DFT results

Calculations on Ga solute atom at an Pt lattice site, coherent TB on (111), in platinum (Pt) (space group Fm-3m) with r²SCAN (remark: this method missed its lab check) yield a change in fault energy per 1% of sites, estimated for a dilute random solid solution of -1.2 mJ/m².